Crystal & Space group & System & Method & Remark & Result \\
\hline
Y$_{2}$ZrP$_{3}$ & I4/mmm & +1% biaxial strain in the (001) plane, other dimensions held & r²SCAN & without LO-TO splitting & ω$_{max}$(Γ) 335 1/cm \\
SiGe & P3m1 & - & PET-MAD-S 1.6 (machine-learned potential) & - & wavenumber of the lowest-lying optical phonon at the Brillouin zone centre (negative if imaginary) 56.67 1/cm \\